First-principles data

SrTiSi2O7 (Cmcm) / r2SCAN / static dielectric constant κ: 9.6
CaGeS2 (Pmc21) / r2SCAN / static dielectric constant κ: 28.7
Ti(AsO4)F (C2/c) / r2SCAN / static dielectric constant κ: 19.0
Tl6SCl4 (P4/mnc) / r2SCAN and r2SCAN+rVV10 / static dielectric constant κ: 23.3
SrCuSeF (P4/nmm) / r2SCAN / static dielectric constant κ: 12.3
ZnCr2TiO6 (R3) / r2SCAN+U and HSE06 / static dielectric constant κ: 15.4
YMoN$_{3}$ (P2$_{1}$/m) / r2SCAN / static dielectric constant κ: 20.1
IrBiP (P2$_{1}$/c) / r2SCAN / static dielectric constant κ: 38.5
half-Heusler TiRhSb / r2SCAN / static dielectric constant κ: 25.7
SrMo$_{2}$O$_{2}$(P$_{2}$O$_{7}$)$_{2}$ (P2$_{1}$/c) / r2SCAN+U and HSE06 / static dielectric constant κ: 8.6
LaZnB5O10 (P21/c) / r2SCAN / static dielectric constant κ: 9.6
Ag$_{2}$SnF$_{8}$ (C2/m) / r2SCAN and HSE06 / static dielectric constant κ: 6.8
Na$_{2}$ZnSi$_{3}$O$_{8}$ (P2$_{1}$) / r2SCAN / static dielectric constant κ: 6.6
Sr3CaPtO6 (R-3c) / r2SCAN / static dielectric constant κ: 12.4
V$_{2}$O$_{3}$(SeO$_{4}$)$_{2}$ (C2/c) / r2SCAN / static dielectric constant κ: 12.8
CaNiSi$_{2}$O$_{6}$ (C2/c) / r2SCAN+U and HSE06 / static dielectric constant κ: 8.2; vs expt.: static permittivity = 9.05 (ceramic, at 1 MHz, 94.8% dense, not porosity corrected)
Ca$_{3}$Mn$_{2}$Si$_{4}$O$_{14}$ (C2/c) / r2SCAN+U and HSE06 / static dielectric constant κ: 11.1
Ba$_{5}$Ru$_{2}$O$_{10}$ (C222$_{1}$) / r2SCAN and HSE06 / static dielectric constant κ: 20.9
Ba2ZnMoN4 (Pmmn) / r2SCAN / static dielectric constant κ: 16.1
manganese metavanadate (C2/c) / r2SCAN+U and HSE06 / static dielectric constant κ: 8.7
CaP$_{4}$ (P2$_{1}$/c) / r2SCAN / static dielectric constant κ: 11.0
CaLa$_{2}$PdO$_{6}$ (P2$_{1}$/c) / r2SCAN / static dielectric constant κ: 19.7
CaZnTi$_{2}$O$_{6}$ (C2/c) / r2SCAN / static dielectric constant κ: 12.7
La$_{2}$MoO$_{6}$ (I4$_{1}$/acd) / r2SCAN / static dielectric constant κ: 14.9
MgGaAlO$_{4}$ (P4$_{1}$22) / r2SCAN / static dielectric constant κ: 8.8
YAG garnet / r2SCAN / static dielectric constant κ: 11.1; vs expt.: static permittivity = 10.6 (garnet)
Cu$_{2}$CdSiTeS$_{3}$ (Cm) / r2SCAN / static dielectric constant κ: 10.6
X2-Er2SiO5 (C2/c) / r2SCAN / static dielectric constant κ: 10.7
MnGa$_{2}$SeS$_{3}$ (P1) / r2SCAN and HSE06 / static dielectric constant κ: 8.3
K2MgMo2O8·2H2O (P-1) / r2SCAN / static dielectric constant κ: 5.7
Y$_{2}$OS$_{2}$ (P2$_{1}$/c) / r2SCAN / static dielectric constant κ: 16.6
Al$_{3}$O$_{3}$N (R$\bar{3}$m) / r2SCAN / static dielectric constant κ: 10.0